| Crystal | System | Functional | Remark | Out-of-plane strain in the film's middle (relative to the bulk at the same in-plane lattice) [%] |
|---|---|---|---|---|
| metal–ferroelectric–metal stack (P4mm KNbO3 (001) film, VN (001) electrodes, short-circuited) | 16 cation planes thick, ending in NbO2 below and KO above, rock-salt VN strained to fit the film, started as one domain, polarized toward the top interface, polarity named as it started | r²SCAN+rVV10 | not checked against measurements; the film split into two opposed domains, so its polarization and field are only means | -0.8 |